First-principles data

Ti$_{2}$TaAl$_{3}$ (space group Cmmm)
functional: PET-OMat-S (machine-learned potential)
formation energy: -0.36 eV per atom

Ga$_{3}$AlN$_{2}$P$_{2}$ (space group Pm)
functional: GGA-PBEsol
formation energy: -0.44 eV per atom